First-principles data

Within r2SCAN, neutral V_S in rhombohedral ordered PbS₀.₅Se₀.₅ (R3̄m, #166) (28-atom supercell) is found to have a mean outward relaxation of the nearest neighbours around the defect of -0.052 Å and a largest host-atom relaxation distance of 0.057 Å. Within PBEsol, Ti_Bi (site 2 of 2) in a sheet of GeBi₂Te₄ (on 1 of 8 sublattice sites) is found to have a lattice constant a of 4.232 Å, a z_max − z_min of the atomic positions of 11.14 Å, a ⟨dNN⟩ (dopant site, 6-fold coordination) of 2.821 Å and a per-atom area change ΔA/A0 of -1.130 %. monoclinic GaAl₂InAs₃Sb (Cm, #8) was studied in r2SCAN, where its reciprocal of the direction-averaged inverse hole effective mass equals 0.167 m₀, its highest Γ-point phonon frequency of the simulation cell equals 351.0 cm⁻¹ and its E_mix (ref. InGa₃As₃Sb and InAl₃As₃Sb, both Cm) equals 5.060 meV atom⁻¹. tetragonal Ga₂AgLiTe₄ (I4̄, #82) was studied in PET-MAD-S 1.6+D3(BJ) (machine-learned potential), where its atomic volume equals 29.6 Å3/atom. Pt_Au (4-fold site) in mixed-valence perovskite AuCsCl₃ (on 1 of 6 sublattice sites) was studied in r2SCAN (remark: doubtful), where its total magnetic moment per cell equals 0.111 Bohr magnetons and its maximum local spin moment equals 0.178 Bohr magnetons. Within PBEsol, monoclinic ordered Ga₀.₅In₀.₅N (C2/m, #12) (remark: doubtful) is found to have a mean electronic dielectric constant ε∞ of 9.634 and a direction-averaged n(0) of 3.104. Neutral V_Pb in rhombohedral PbGeO₃ (R3c, #161) (30-atom supercell, elemental reference states) was studied in PET-OMat-S (machine-learned potential), where its E_form equals 3.51 eV. Within SevenNet-l3i5 (machine-learned potential), cubic Pb₃MgCa₄Ge₄ (P4̄3m, #215) (remark: doubtful: the cell and its end members may not have kept one structure) is found to have an E_mix (ref. CaMgGe and CaPbGe, both F4̄3m) of -5.084 meV atom⁻¹. The (110) face of hafnon (HfSiO₄) (4.7 Å slab) was studied in HSE06@PBE, where its calculated band gap equals 5.70 eV. Measurements on bulk HfSiO4 (amorphous) find a band gap of 6.0 eV. The (100) surface of PdNiGe2 (Pmn21) (7.1 Å film) was studied in r2SCAN, where its work function Φ equals 4.58 eV. Within rVV10, a free-standing 2D crystal of tetragonal PbO (P4/nmm, #129) (4-layer slab) is found to have a calculated band gap of 1.41 eV. As measured, bulk PbO (α, P4/nmm) has a band gap of 1.96 eV (direct). Within HSE06@PBE, a sheet of BeCl2 (P-3m1) (2 layers) is found to have an ionization potential (IP) of 8.48 eV.